Calculated properties

We ran r2SCAN meta-GGA on a S$_{\mathrm{N}}$ center (next to 6 Y) in Y$_2$Sc$_2$AlN$_5$ (R3m, no. 160) (1/15 substitution) (remark: doubtful: it includes the strain energy of another functional's geometry) and found that its substitution energy is 1.34 eV. We ran PW91 on a P$_{\mathrm{S}}$ center (site 2 of 3) in ordered SnS$_{1.75}$Se$_{0.25}$ (R3m, no. 160) (1/14 substitution) (remark: doubtful: it includes the strain energy of another functional's geometry) and found that its substitution energy is 2.01 eV. When Al substituting for Si in La2Si3O9 (P63/m) (1 in 6) is calculated with MACE-MPA-0 (machine-learned potential), the substitution energy is 1.45 eV. We ran DFT (PBE) on a rubidium dopant on a potassium site in tetragonal CuH₃K (I4/mcm) (1 in 8) (remark: doubtful: it includes the strain energy of another functional's geometry) and found that its substitution energy is 0.18 eV.